Computed values

TiHfO4 (space group Pc), neutral Hf-on-Ti antisite defect, 24-atom cell; DFT-PBEsol; mean radial displacement of the defect's first coordination shell (positive outward) 0.099 angstrom; maximum displacement of a host atom from its unrelaxed position 0.160 angstrom